DFT results

DFT-r2SCAN predicts that Se6 Ta3 W1 [R3] (remark: doubtful: the average over energy may be far from the value at the Fermi level itself, and can even change the other way) has a density of states N(E) averaged over approximately E_F ± 0.2 eV of 0.587 states/eV per atom. MS-B86bl predicts that Co2 Cu3 Hf3 [P-62m] has an E_form of -0.24 eV/atom.